Calculated properties

| Compound | Space group | System | Theory | Remark | Result |
|---|---|---|---|---|---|
| gadolinium-doped ZrO2, antipolar orthorhombic phase (Pbca), 6.25% of cation sites doped, 1.56% of oxygen sites vacant as compensation | - | epitaxial constraint: polar phase (111), biaxial strain -1%, orientation of lowest energy for this phase, 1 SQS, Zr30Gd2O63 | r2SCAN+rVV10 | - | effective CN of Gd 6.4; d_mean(Gd), bond length 2.285 angstrom; effective CN of Zr 6.7; d_mean(Zr), bond length 2.142 angstrom; effective CN of O 3.4; d_mean(O), bond length 2.145 angstrom |
| a free-standing (001) film of 4 cation layers cut from anatase (I41/amd) TiO2 | - | bare | one-shot HSE06 on r2SCAN+rVV10 orbitals and geometries | not checked against measurements; the k-mesh can miss a band edge | energy from the valence band maximum to the vacuum level (average of both surfaces) 7.50 eV |
| Pd7Se2 | P2_1/c | structure optimized with r2SCAN, axes chosen so that c > a > b | PBEsol | - | ⟨vF⟩ 2.72 ×10⁵ m/s |
| (101) surface of α-cristobalite SiO2 with 4.9 Q³ silanols/nm² | - | gain peak (mostly the scissor of CH2 bonded to two C) in the infrared difference spectrum (after less before, reacting groups only, field normal to the surface, 20 cm-1 line width) of the step O-H* + Ru(EtCp)(dmpd) → O-Ru(EtCp)* + Hdmpd (dmpd = 2,4-dimethylpentadienyl), simulation cell of 1.6 nm² | r2SCAN+rVV10 | not checked against measurements; the product may have lower forms | IR intensity gained per cell (single-line equivalent at equal height) 2.4 km/mol |
| gas-phase dissociative electron attachment e⁻ + FeCp(SiH3)(CO) → FeCp(SiH3)⁻ + CO | - | - | B2GP-PLYP-D3(BJ)//ωB97X-D3(BJ) | not checked against measurements; spin-contaminated | 0 K thermochemical threshold energy -0.03 eV |
| next CO adsorbed on the (110) face of molybdenum with an existing adlayer of 7.1 CO/nm² | - | A = 1.12 nm² | r2SCAN+rVV10//rev-vdW-DF2 | the same calculation in rev-vdW-DF2 missed its lab check on clean surfaces | binding energy to the surface (negative if bound) -1.82 eV; ΔΔE_ads vs. clean surface (positive = weaker binding) 0.34 eV |
| initially bare Cu(110), after adsorbing 16.7 N per nm² | - | reaction NH3(g) → N(surface) + 3/2 H2(g), 0.72 nm² cell | rev-vdW-DF2//r2SCAN+rVV10 | r2SCAN+rVV10 missed its lab check; a rebuilt layer, which a real surface needn't reach; the slab may be too thin | mean ΔE_rxn from zero up to this coverage 1.74 eV |
| elementary step CH3NH* → CH3* + NH* over silicon-terminated ZrSi2(021) indexed with c < a < b | - | - | harmonic transition-state theory on optB88-vdW//rev-vdW-DF2 | the same calculation in rev-vdW-DF2 missed its lab check on barriers | decadic logarithm of the forward rate coefficient in s⁻¹ at 200 °C -8.9; decadic logarithm of the forward rate coefficient in s⁻¹ at 300 °C -5.0; decadic logarithm of the forward rate coefficient in s⁻¹ at 400 °C -2.2; log10 of the site-normalized backward rate constant in s⁻¹ at unit coverages, 300 °C -13.1 |
| cleavage of iodine from surface-bound AlI4, with AlI3 and I both staying adsorbed, on Al3Ta(110) terminated by aluminum | - | - | RPBE//rev-vdW-DF2 | a bond is so stretched that an adsorbate may be little more than its pieces | activation energy (Ea) relative to the adsorbed reactant state 0.02 eV |
| single oxygen vacancy near the interface between (100)-oriented orthorhombic Hf0.5Zr0.5O2 and the amorphous SiO2 beneath it | - | 0.3 Å into the orthorhombic Hf0.5Zr0.5O2 from interface 2, at a site bonded to 1 Hf + 1 Si + 1 Zr | TASK | one site in one model; the same calculation in HSE06 missed its lab check | (0/-1) charge transition level above the VBM of orthorhombic Hf0.5Zr0.5O2 4.66 eV; (-1/-2) charge transition level above the VBM of orthorhombic Hf0.5Zr0.5O2 4.77 eV |
| Pca2_1 ZrO2:Y with 6.25% Y on the cation sublattice and 1.56% compensating plus 1.56% uncompensated V_O on the O sublattice | - | unstressed, one Zr30Y2O62 SQS, uniform polarization inversion, polar → tetragonal → reversed polar | LDA | not checked against measurements | polarization reversal barrier 34.4 meV per formula unit; energy difference between the reversed and initial states at fixed dopant positions 20.8 meV per formula unit; spontaneous polarisation along c, taken as half the switched charge 50.5 μC cm⁻² |
| gas-phase ion-pair formation e⁻ + Hf(EtCp)(NMe2) → Hf(NMe2)⁺ + EtCp⁻ + e⁻ | - | - | r2SCAN-D4//ωB97X-D3(BJ) | not checked against measurements | 0 K thermochemical threshold energy 8.40 eV |